1. rhombohedral Ag4SrAsSb (No. 160), ε_[0001] = -1.6%, uniaxial: r2SCAN+rVV10 electronic DOS in a window of about ±0.2 eV centered on the Fermi energy 0.123 states/eV per atom